DFT results

1. K$_{2}$SbNbO$_{6}$ (space group P4/mmm, tetragonal): GGA-PBEsol formation energy -2.14 eV per atom
2. ordered Sn$_{0.25}$Ge$_{0.75}$O$_{2}$ (space group Immm, orthorhombic): HSE06@PBE computed band gap 3.00 eV
3. ZnAl$_{2}$ZrN$_{4}$ (space group Pm, monoclinic): r²SCAN (remark: doubtful) hole mass (harmonic mean over directions) 2.268 m_e
4. Cr2Ru3Si (space group P63/mmc): GGA-PBE lattice constant a 5.233 Å, lattice constant c 7.101 Å